Calculated properties

Q: What does r²SCAN give for a complex of an arsenic antisite on the gallium site and a hydrogen interstitial defect (As(Ga)–H(i)) in cubic gallium arsenide (charge +1, C3v symmetry, atom: the defect's H, with 1 As as neighbours)?
A: The single-atom spring constant k_max along the stiffest direction with all other atoms clamped is 16.3 eV/Å², the intermediate principal value of the onsite force-constant tensor Φii (all other atoms clamped) is 1.97 eV/Å², the self-force constant along the softest principal axis with the rest of the lattice frozen is 1.96 eV/Å² and the decrease in harmonic zero-point energy on replacing hydrogen with deuterium is 64 meV.

Q: What does r²SCAN give for a complex of fluorine incorporated on the carbon sublattice and magnesium incorporated on the silicon sublattice (F(C)–Mg(Si)) in 4H-silicon carbide (4H polytype, charge +1, Cs symmetry, atom: the defect's F, with 3 Si and 1 Mg as neighbours) (remark: may depend on the cell's size and k-points)?
A: The single-atom spring constant k_max along the stiffest direction with all other atoms clamped is 7.64 eV/Å², the intermediate principal value of the onsite force-constant tensor Φii (all other atoms clamped) is 4.08 eV/Å² and the self-force constant along the softest principal axis with the rest of the lattice frozen is 3.05 eV/Å².

Q: What does r²SCAN give for C on N's site next to Si on Al's site in wurtzite AlN in P63mc (charge 0, Cs symmetry, atom: the defect's C, with 1 Si and 3 Al as neighbours)?
A: The single-atom spring constant k_max along the stiffest direction with all other atoms clamped is 32.3 eV/Å², the intermediate principal value of the onsite force-constant tensor Φii (all other atoms clamped) is 23.5 eV/Å² and the self-force constant along the softest principal axis with the rest of the lattice frozen is 21.9 eV/Å².

Task: estimate the r²SCAN result for a complex of carbon incorporated on the boron sublattice and carbon incorporated on the boron sublattice (C(B)–C(B)) in h-boron nitride (at the measured lattice, charge +1, C2v symmetry, atom: the other of the defect's two C, with 3 N as neighbours).
Answer: single-atom spring constant k_max along the stiffest direction with all other atoms clamped 60.5 eV/Å², intermediate principal value of the onsite force-constant tensor Φii (all other atoms clamped) 59.6 eV/Å² and self-force constant along the softest principal axis with the rest of the lattice frozen 8.46 eV/Å²

Q: What does r²SCAN give for boron incorporated on the silicon sublattice (B(Si)) in disilicon dinitride oxide in #36 (charge +1, C1 symmetry, atom: the defect's B, with 1 O and 3 N as neighbours)?
A: The single-atom spring constant k_max along the stiffest direction with all other atoms clamped is 22.2 eV/Å², the intermediate principal value of the onsite force-constant tensor Φii (all other atoms clamped) is 16.0 eV/Å² and the self-force constant along the softest principal axis with the rest of the lattice frozen is 14.7 eV/Å².

Q: What does r²SCAN give for F on O's site next to Si on Zr's site in monoclinic ZrO2 in P21/c (charge +1, at a 3-fold site of O, C1 symmetry, atom: the defect's Si, with 5 O as neighbours)?
A: The single-atom spring constant k_max along the stiffest direction with all other atoms clamped is 29.5 eV/Å², the intermediate principal value of the onsite force-constant tensor Φii (all other atoms clamped) is 24.2 eV/Å² and the self-force constant along the softest principal axis with the rest of the lattice frozen is 23.0 eV/Å².

Q: What does r²SCAN give for a complex of carbon incorporated on the sulfur sublattice and carbon incorporated on the sulfur sublattice (C(S)–C(S)) in molybdenite (molybdenum disulfide) in #194 (2H polytype, at the measured lattice, charge -1, D3h symmetry, atom: one of the defect's two C, with 1 C and 3 Mo as neighbours)?
A: The single-atom spring constant k_max along the stiffest direction with all other atoms clamped is 18.8 eV/Å², the intermediate principal value of the onsite force-constant tensor Φii (all other atoms clamped) is 18.7 eV/Å² and the self-force constant along the softest principal axis with the rest of the lattice frozen is 15.0 eV/Å².

Q: What does r²SCAN give for a complex of zirconium incorporated on the lanthanum sublattice and an oxygen interstitial (Zr(La)–O(i)) in hexagonal lanthanum oxide (charge +2, at a 6-fold site of O, C1 symmetry, atom: the defect's O, with 1 O, 1 Zr and 3 La as neighbours)?
A: The single-atom spring constant k_max along the stiffest direction with all other atoms clamped is 30.1 eV/Å², the intermediate principal value of the onsite force-constant tensor Φii (all other atoms clamped) is 9.85 eV/Å² and the self-force constant along the softest principal axis with the rest of the lattice frozen is 1.53 eV/Å².

Q: What does r²SCAN give for a complex of silicon incorporated on the gallium sublattice and silicon incorporated on the gallium sublattice (Si(Ga)–Si(Ga)) in 3C-gallium phosphide (charge 0, Cs symmetry, atom: the defect's Si with the shorter distance to its nearest P, with 3 P and 1 Si as neighbours) (remark: the structure may be metastable in r2SCAN)?
A: The single-atom spring constant k_max along the stiffest direction with all other atoms clamped is 16.7 eV/Å², the intermediate principal value of the onsite force-constant tensor Φii (all other atoms clamped) is 15.5 eV/Å² and the self-force constant along the softest principal axis with the rest of the lattice frozen is 4.11 eV/Å².

Q: What does r²SCAN give for a complex of arsenic incorporated on the tellurium sublattice and phosphorus incorporated on the tellurium sublattice (As(Te)–P(Te)) in cubic cadmium telluride (charge +1, Cs symmetry, atom: the defect's P, with 1 As and 3 Cd as neighbours)?
A: The single-atom spring constant k_max along the stiffest direction with all other atoms clamped is 11.6 eV/Å², the intermediate principal value of the onsite force-constant tensor Φii (all other atoms clamped) is 8.23 eV/Å² and the self-force constant along the softest principal axis with the rest of the lattice frozen is 5.72 eV/Å².

Q: What does r²SCAN give for a complex of substitutional carbon and substitutional sulfur (C(Ge)–S(Ge)) in diamond-cubic germanium in #227 (at the measured lattice, charge 0, C3v symmetry, atom: the defect's S, with 3 Ge as neighbours)?
A: The single-atom spring constant k_max along the stiffest direction with all other atoms clamped is 7.00 eV/Å², the intermediate principal value of the onsite force-constant tensor Φii (all other atoms clamped) is 6.99 eV/Å² and the self-force constant along the softest principal axis with the rest of the lattice frozen is 4.15 eV/Å².